Calculated properties

At the DFT-r2SCAN level, cubic KNbSe3 [Pm-3m, no. 221] shows a cell volume per atom of 26 Å3/atom.
According to MACE-MPA-0 (machine-learned potential), trigonal Ga3B3As4Sb2 [P3m1, no. 156] has a stiffness matrix element C44 of 29.95 GPa, a ν_VRH of 0.315, a Vickers hardness (empirical model) of 4.566 GPa, a polycrystalline longitudinal elastic wave velocity vl of 4.555 km s⁻¹, a S-wave velocity of the polycrystalline material of 2.367 km s⁻¹ and a Debye characteristic temperature from elastic data of 289.9 K.
At the DFT-HSE06 level, monoclinic MgIn2Se2Te2 [C2, no. 5] (-3.6% biaxial strain in the (001) plane) shows a maximum first-shell bond length around selenium of 2.605 Å and an out-of-plane strain normal to (001) of 2.828 %.
At the DFT-HSE06 level, KHS [Pmc21] shows a computed bandgap of 4.1 eV.
According to DFT-PBEsol, tetragonal PbLiSeF [P4/nmm, no. 129] has a mass density of 6.944 g/cm3, an average nearest-neighbor distance of 2.537 Å, an a-axis lattice constant of 4.064 Å, a c-axis length of 9.039 Å and an average Pb-site bond length (4 nearest neighbors) of 2.522 Å.
According to MACE-MPA-0 (machine-learned potential), orthorhombic Ba2ScBiSn2O9 [Cmmm, no. 65] has a softest optical mode frequency at q = 0 (negative if unstable) of -185.2 1/cm.
According to SevenNet-0 (machine-learned potential), tetragonal Ba2Zr2S5 [P4/mmm, no. 123] has a formation energy per atom of -1.7 eV per atom.
At the DFT-PBEsol level, monoclinic Cd3Sn2Se3TeS [Cm, no. 8] shows a mh* (harmonic average over directions) of 1.199 m_e.